First-principles data

SOGGA run on TiNbGe in P-62m, hexagonal finished: mean density of states in a window of roughly ±0.4 eV centred on E_F = 0.784 states/eV per atom
GGA-PBEsol run on Cd2GeSiP4 in I-4 finished: hole eff. mass (directional harmonic avg.) = 0.235 m0, VRH shear modulus G = 38.58 GPa, E_VRH = 99.36 GPa, elastic stiffness coefficient c11 = 116.6 GPa, elastic stiffness coefficient c12 = 58.29 GPa, elastic stiffness coefficient c13 = 62.40 GPa
HSE06 run on ordered NaSn0.5Ge0.5F2Br in Pm, monoclinic (remark: doubtful: the cell and its end members may not have kept one structure) finished: mixing energy relative to NaSnF2Br and NaGeF2Br in the P21/m structure = 1.787 meV per atom
GGA-PBEsol run on Fe2Ni5 in C2/c, monoclinic finished: formation energy per atom = -0.03 eV per atom